* gaseous BBr3(OMe2)⁺, doublet, cation of: tribromo(dimethyl ether)boron: ωB97X-D3(BJ) largest bromine–boron–oxygen bond angle 114 °
* gaseous BBr3(thf)⁺, doublet, cation of: tribromo(tetrahydrofuran)boron: ωB97X-D3(BJ) largest bromine–boron–oxygen bond angle 115 °